DFT results

Crystal  Space group  Case  Functional  Remark  Result  observed
CsMgP  P4/nmm  -  r2SCAN+rVV10  -  formation energy -0.81 eV atom⁻¹  -
rhombohedral Tl3InCl4  #166  -  r2SCAN+rVV10  -  average volume per atom 27.2 Å^3/atom  -
monoclinic RaThTe4  #4  gap: G0W0, wavelength: 1064, thickness: 500  derived from G0W0@r2SCAN  -  quasi-particle gap from single-shot GW 0.73 eV  -
rhombohedral GaAlO3  #161  -  a calculation of effective masses (r2SCAN on HSE06's structure, without spin-orbit coupling)  -  hole effective mass in the lightest direction 1.85 m_0; maximum eigenvalue of the hole effective-mass tensor 2.62 m_0; VB1–VB2 splitting at the VBM 0.21 eV; smallest vertical gap to the next band up among states near the conduction band edge 3.05 eV; smallest separation ΔE_min to the next band for near-edge hole states 0.00 eV  -
PtTl2  Fm-3m  -  r2SCAN  -  magnetization M 0.00 μ_B/atom  -
hexagonal LiSnN  #186  -  r2SCAN+rVV10  -  wavenumber of the lowest optical phonon at the Γ point 26 1/cm; highest optical phonon frequency for q → 0 including the nonanalytic term 557 1/cm  -
monoclinic La3Ni4Ga2  #12  -  r2SCAN  -  density 7.46 g/cm³; energy relative to competing phases 18 meV per atom; crystal binding energy relative to isolated atoms 4.49 eV atom⁻¹; DOS(E_F) 0.78 per eV per atom  -
GaTi4N3  P63/mmc  -  r2SCAN  -  formation energy -1.65 eV atom⁻¹  -
tetragonal Zn2SnSiSb4  #82  -  r2SCAN  -  calculated Kane parameter E_p for the transition across the lowest direct bandgap 15.53 eV; calculated optical absorption edge minus bandgap 0.21 eV  -
pyrochlore AlF3  -  -  r2SCAN  -  magnetization M 0.00 μ_B/atom  -
K3B6O10Br  R3m  -  r2SCAN  -  formation energy -2.54 eV atom⁻¹  -
orthorhombic SnIF  #40  -  r2SCAN  -  average volume per atom 30.3 Å^3/atom  -
orthorhombic ordered Na0.5Li0.5I  #33  -  r2SCAN  -  ε_∞ 2.79  -
trigonal Cu2Zr2Te5  #164  no spin  r2SCAN  -  formation energy -0.72 eV atom⁻¹  -
monoclinic CsSbCl6  #15  -  HSE06  -  calculated energy gap 3.41 eV  -
tetragonal Ti2FeC  #107  -  PBE  -  density 5.66 g/cm³; energy relative to competing phases 64 meV per atom; crystal binding energy relative to isolated atoms 6.41 eV atom⁻¹; DOS(E_F) 0.14 per eV per atom  -
tetragonal La5AcIn2  #139  -  PBEsol with the coupling to phonons  -  Sommerfeld constant γ 76.04 mJ/(mol K²)  -
tetragonal HfOS  #129  -  r2SCAN+rVV10  -  formation energy -2.82 eV atom⁻¹  -
tetragonal CsAlF4  #88  -  DD-r2SCANH with spin-orbit coupling  -  minimum direct energy gap less the fundamental gap with the dielectric-dependent hybrid DD-r²SCANH 0.03 eV  -
rhombohedral CrO(OH)  #160  -  HSE06+D3  -  calculated energy gap 4.86 eV  CrO(OH) (phase not stated): optical gap = 3.0 eV (n-type inner layer of passive film on Cr, pH 8.5 buffer, photocurrent spectroscopy)
tetragonal NaTlSe2  #140  -  HSE06+D3  -  calculated energy gap 1.60 eV  -
triclinic Na4WO5  #2  -  HSE06  -  formation energy -1.99 eV atom⁻¹  -
hexagonal HfRuP  #189  -  r2SCAN  -  magnetization M 0.00 μ_B/atom  -
orthorhombic KLi5Se3  #38  -  r2SCAN+rVV10  without LO-TO splitting  highest Γ-point phonon frequency 455 1/cm  -